DFT results

At the ωB97M-V//PBE0-D3(BJ) level, the gas-phase reaction RhCp(CO)2 → Rh(CO)2 + Cp (remark: not checked against measurements; unsure, as CCSD(T) disagrees) shows a bond dissociation enthalpy at 298 K of 368.8 kJ/mol, a Gibbs energy of reaction at 298 K and 1 bar of 308 kJ/mol, a Gibbs energy of reaction at 500 K and 1 bar of 265 kJ/mol and a Gibbs energy of reaction at 700 K and 1 bar of 224 kJ/mol.
At the LAK on r2SCAN geometries level, a Zn atom (bonded to 4 O; 2.97 Å from the defect) at an O vacancy (charge 0; the missing O was bonded to 2 In and 2 Zn; nearest metals Zn at 1.7 Å, In at 1.7 Å, In at 2.3 Å, Zn at 3.0 Å and Ga at 3.5 Å) in amorphous 1:1:2 indium-gallium-zinc oxide (remark: such values missed their lab check; a learned potential made the glass; the structure isn't a minimum in HSE06) shows a quadrupole coupling C_Q of ⁶⁷Zn of 37.3 MHz.
According to B2GP-PLYP-D3(BJ)//ωB97X-D3(BJ), the gas-phase dissociative ionization e⁻ + AlMe2I → AlMe2⁺ + I + 2 e⁻ (remark: not checked against measurements) has a thermochemical threshold energy at 0 K of 9.87 eV.
At the binary-encounter-Bethe (BEB) theory on Hartree-Fock orbitals with an ωB97M-V threshold level, gaseous CClBr (name: bromochloromethylene) (remark: not checked against measurements) shows a peak total electron-impact ionization cross section of 8.67 Å² and an electron energy at the peak of the ionization cross section of 68 eV.